Simulation summary

TASK gives substitutional P on the C sublattice with added H, close to the interface of SiO2 on 4H-SiC(11-20) (site 2.1 Å into 4H-SiC from slab interface 1) (remark: one site in one model; a metastable level in HSE06; the same calculation in HSE06 missed its lab check) a position of the -1/-2 charge transition level relative to the valence-band maximum of 4H-SiC of 2.54 eV.